Computed values

- Ibam Na3AgO2(110) on I-42m Cu2CdSiTe4(001): r²SCAN+rVV10 ideal work of separation 0.711 J/m2, d_min (film–substrate) 1.86 Å, interface dipole barrier -1.90 eV
- Im-3m Li(110) grown on P4_132 Mo3Al2C(100), coincidence cell 3: r²SCAN+rVV10 ideal work of separation 2.34 J/m2, d_min (film–substrate) 2.04 Å, V_CPD -1.09 eV
- C2/m Ga2O3(100) grown on P4/nmm LaCuOSe(100): r²SCAN+rVV10 ideal work of separation 0.769 J/m2, d_min (film–substrate) 2.01 Å, interface dipole barrier 0.836 eV
- Pnma Ca3AsN(110) grown on I4_1/amd YPO4(100): r²SCAN+rVV10 ideal work of separation 0.792 J/m2, d_min (film–substrate) 2.32 Å, interface dipole barrier -0.574 eV
- I4/mmm Cs2HgO2(110) grown on F-43m GaAs(110): r²SCAN+rVV10 ideal work of separation 0.518 J/m2, d_min (film–substrate) 1.85 Å, interface dipole barrier -1.88 eV
- P-43m Cu3TaSe4(110) grown on I-42d CuInSe2(110): r²SCAN+rVV10 ideal work of separation 0.632 J/m2, d_min (film–substrate) 2.32 Å, interface dipole barrier -0.161 eV
- P4/mmm BaNb7O9(001) on P63/mmc SrAgP(10-10): r²SCAN+rVV10 (remark: this method failed a lab check: work of separation) ideal work of separation 0.775 J/m2
- TiN(001) in contact with polar orthorhombic hafnia-type HfO2(210): r²SCAN+rVV10 (remark: this method failed a lab check: a work of adhesion's change between two substrates) ideal work of separation 1.21 J/m2, adhesion work (no more than twice the surface energy of the metal) 1.21 J/m2, equilibrium contact angle 109 °